Task: estimate the r2SCAN + T-matrix and Boltzmann transport result for a substitutional Cl impurity at the C site in 4H-carborundum (4H polytype, C(h) site, neutral charge state, 1 unpaired electron, defect concentration 1×10²⁰ cm⁻³, directionally averaged) (remark: this method missed its lab check; leaves out scattering by the defect's spin or reorientation).
Answer: lattice thermal conductivity at 200 K 400 W/(m K), lattice thermal conductivity at 400 K 153 W/(m K) and lattice thermal conductivity at 600 K 101 W/(m K)

Q: What does r2SCAN + T-matrix and Boltzmann transport give for P at an interstitial site in zinc-blende GeSi (ordered approximant, net defect charge -1 e, 1×10²⁶ defects/m³, e-ph scattering omitted) (remark: this method missed its lab check on dopants that give free carriers; the real, disordered material conducts heat much less well)?
A: The lattice thermal conductivity at 200 K is 37.8 W/(m K), the lattice thermal conductivity at 400 K is 25.9 W/(m K) and the lattice thermal conductivity at 600 K is 20.9 W/(m K).

Task: estimate the r2SCAN + T-matrix and Boltzmann transport result for a substitutional N impurity at the O site in B4 zinc(II) oxide (uncharged, 1 unpaired spin per defect, 1×10^20 defects per cm³, mean over directions) (remark: this method missed its lab check; leaves out scattering by the defect's spin or reorientation; the change in the bonds probably reaches beyond the atoms calculated).
Answer: lattice thermal conductivity at 200 K 66.1 W/(m K), lattice thermal conductivity at 400 K 30.0 W/(m K) and lattice thermal conductivity at 600 K 18.6 W/(m K)

Q: What does r2SCAN + T-matrix and Boltzmann transport give for C at an interstitial site in rock-salt magnesia (q = +4, defect density 1×10²⁰ cm⁻³, without phonon-carrier scattering) (remark: this method missed its lab check on dopants that give free carriers; the defect's scattering is probably a little low)?
A: The lattice thermal conductivity at 200 K is 46.1 W/(m K), the lattice thermal conductivity at 400 K is 26.1 W/(m K) and the lattice thermal conductivity at 600 K is 18.4 W/(m K).

Task: estimate the r2SCAN + T-matrix and Boltzmann transport result for Ta on Ga's site in zinc-blende GaAs [F-43m] (charge +1, 1 unpaired electron, no free-carrier scattering, 1e20 defects/cm³) (remark: this method missed its lab check on dopants that give free carriers; the defect's scattering is probably a little low; leaves out scattering by the defect's spin or reorientation; the force constants are rough; sensitive to a small gap between the defect's levels).
Answer: lattice thermal conductivity at 200 K 26.1 W/(m K), lattice thermal conductivity at 400 K 15.8 W/(m K) and lattice thermal conductivity at 600 K 11.5 W/(m K)

Q: What does PBEsol (partly with r2SCAN force constants) + T-matrix and Boltzmann transport give for a substitutional Cr impurity at the Al site in wurtzite aluminium nitride (charge q = 0, 2S = 3, n<sub>def</sub> = 1×10²⁰ cm⁻³, direction-averaged) (remark: the same calculation in r2SCAN missed its lab check; leaves out scattering by the defect's spin or reorientation; from a small supercell, whose images affect the defect strongly; the force constants are rough; sensitive to a small gap between the defect's levels)?
A: The lattice thermal conductivity at 200 K is 157 W/(m K), the lattice thermal conductivity at 400 K is 96.1 W/(m K) and the lattice thermal conductivity at 600 K is 69.9 W/(m K).

Task: estimate the PBEsol (partly with r2SCAN force constants) + T-matrix and Boltzmann transport result for a substitutional Ta impurity at the Al site in α-aluminium oxide (charge q = 0, 2S = 2, n<sub>def</sub> = 1×10²⁰ cm⁻³, direction-averaged) (remark: the same calculation in r2SCAN missed its lab check; leaves out scattering by the defect's spin or reorientation; may not be converged in the phonon mesh; sensitive to a small gap between the defect's levels).
Answer: lattice thermal conductivity at 200 K 33.7 W/(m K), lattice thermal conductivity at 400 K 17.8 W/(m K) and lattice thermal conductivity at 600 K 12.6 W/(m K)

Q: What does PBEsol (partly with r2SCAN force constants) + T-matrix and Boltzmann transport give for Sn on Zn's site in ZnTe [F-43m] (neutral, Sn relaxed off the site, like an interstitial beside a vacancy, 1e20 defects/cm³) (remark: the same calculation in r2SCAN missed its lab check)?
A: The lattice thermal conductivity at 200 K is 10.6 W/(m K), the lattice thermal conductivity at 400 K is 6.60 W/(m K) and the lattice thermal conductivity at 600 K is 4.78 W/(m K).

Q: What does PBEsol (partly with r2SCAN force constants) + T-matrix and Boltzmann transport give for Mg at an interstitial site in alpha-gallia (charge state +2, free-carrier scattering neglected, defect concentration 1 × 10²⁰ cm⁻³, directionally averaged) (remark: the same calculation in r2SCAN missed its lab check on dopants that give free carriers; the defect's scattering is probably a little low)?
A: The lattice thermal conductivity at 200 K is 19.0 W/(m K), the lattice thermal conductivity at 400 K is 9.37 W/(m K) and the lattice thermal conductivity at 600 K is 6.42 W/(m K).

Task: estimate the HSE06 (partly with r2SCAN force constants) + T-matrix and Boltzmann transport result for a substitutional Y impurity at the B site in cubic boron monoarsenide [F-43m] (q = +2, Y relaxed off-site, no electron–phonon scattering, defect density 1e20 cm⁻³) (remark: the same calculation in r2SCAN missed its lab check on dopants that give free carriers; rough, as its electronic state depends on the k-points; the force constants are rough).
Answer: lattice thermal conductivity at 200 K 104 W/(m K), lattice thermal conductivity at 400 K 72.4 W/(m K) and lattice thermal conductivity at 600 K 60.8 W/(m K)

Q: What does PBEsol (partly with r2SCAN force constants) + T-matrix and Boltzmann transport give for Mg at an interstitial site in tetragonal germanium oxide (charge state +2, free-carrier scattering neglected, defect concentration 1 × 10²⁰ cm⁻³, directionally averaged) (remark: the same calculation in r2SCAN missed its lab check on dopants that give free carriers; the defect's scattering is probably a little low)?
A: The lattice thermal conductivity at 200 K is 43.1 W/(m K), the lattice thermal conductivity at 400 K is 22.7 W/(m K) and the lattice thermal conductivity at 600 K is 15.7 W/(m K).

Q: What does PBEsol (partly with r2SCAN force constants) + T-matrix and Boltzmann transport give for a substitutional As impurity at the O site in monoclinic hafnium dioxide (threefold-coordinated O site, charge state +5, As relaxed off-site into an interstitial–vacancy-like configuration, free-carrier scattering neglected, defect concentration 1×10²⁰ cm⁻³, directionally averaged) (remark: the same calculation in r2SCAN missed its lab check on dopants that give free carriers; the defect's scattering is probably a little low; the host's anharmonic force constants fit less well than usual)?
A: The lattice thermal conductivity at 200 K is 11.3 W/(m K), the lattice thermal conductivity at 400 K is 6.76 W/(m K) and the lattice thermal conductivity at 600 K is 5.03 W/(m K).

Task: estimate the PBEsol (partly with r2SCAN force constants) + T-matrix and Boltzmann transport result for Co on In's site in ZnInGaO4 [R3m] (ordered model, charge +1, 1 unpaired electron, no free-carrier scattering, 1e20 defects/cm³, averaged over directions) (remark: the same calculation in r2SCAN missed its lab check on dopants that give free carriers; the defect's scattering is probably a little low; leaves out scattering by the defect's spin or reorientation; the change in the bonds probably reaches beyond the atoms calculated; the real, disordered material conducts heat much less well; sensitive to a small gap between the defect's levels).
Answer: lattice thermal conductivity at 200 K 32.5 W/(m K), lattice thermal conductivity at 400 K 14.4 W/(m K) and lattice thermal conductivity at 600 K 9.34 W/(m K)

Task: estimate the r2SCAN + T-matrix and Boltzmann transport result for a substitutional Er impurity at the In site in bixbyite indium sesquioxide [Ia-3] (indium site of C2 point symmetry, charge q = +2, scattering from mobile carriers omitted, [defect] = 1 × 10²⁶ m⁻³) (remark: this method missed its lab check on dopants that give free carriers; the defect's scattering is probably a little low).
Answer: lattice thermal conductivity at 200 K 16.6 W/(m K), lattice thermal conductivity at 400 K 8.25 W/(m K) and lattice thermal conductivity at 600 K 5.73 W/(m K)